Computed values

- Mg2Hg2Zn3S7 [Cm]: DFT (r2SCAN) volumetric mass density 4.671 g/cm3, average nearest-neighbor distance 2.378 Å, unit cell dimension a 28.43 Å, b-axis lattice constant 3.954 Å, unit-cell parameter c 5.612 Å, conventional unit cell angle β 101.2 deg
- rhombohedral MgTiO3 (magnesium metatitanate) [#155], ordering with R32 symmetry, 12% of pairs unlike: hybrid DFT (HSE06) volumetric mass density 3.711 g/cm3, average nearest-neighbor distance 1.906 Å, unit cell dimension a 5.135 Å, unit-cell parameter c 28.25 Å; vs expt.: MgTiO3 (geikielite, R-3): density 3.895 g/cm³
- monoclinic LiYI4 (lithium yttrium iodide) [#11]: r²SCAN+D3(BJ) volumetric mass density 4.420 g/cm3, average nearest-neighbor distance 2.874 Å
- BaTiSe3 [P3m1]: DFT (r2SCAN) volumetric mass density 5.145 g/cm3, average nearest-neighbor distance 2.725 Å, unit cell dimension a 4.579 Å, unit-cell parameter c 7.504 Å, mean first-shell distance ⟨R⟩ for the Se site 2.948 Å
- monoclinic BaSr2MgTe4 (barium strontium magnesium telluride) [#10]: DFT (PBEsol) volumetric mass density 4.985 g/cm3, average nearest-neighbor distance 3.213 Å, unit cell dimension a 8.034 Å, b-axis lattice constant 4.632 Å, unit-cell parameter c 8.050 Å, conventional unit cell angle β 109.6 deg
- tetragonal Mn2CrSi (manganese chromium silicide) [#139]: DFT (PBEsol) (remark: doubtful) volumetric mass density 7.176 g/cm3, average nearest-neighbor distance 2.406 Å, unit cell dimension a 3.944 Å, unit-cell parameter c 11.30 Å, Cr-site bond length averaged over the 8 nearest neighbours 2.447 Å
- Ba2Cu2PSbF2 [P4mm]: DFT (r2SCAN) volumetric mass density 5.812 g/cm3, average nearest-neighbor distance 2.521 Å, unit cell dimension a 4.234 Å, unit-cell parameter c 9.442 Å, P-site bond length averaged over the 4 nearest neighbours 2.356 Å
- orthorhombic La-Ga-Al-Sn compound La2GaAl2Sn [#44]: DFT (r2SCAN) volumetric mass density 5.598 g/cm3, average nearest-neighbor distance 2.792 Å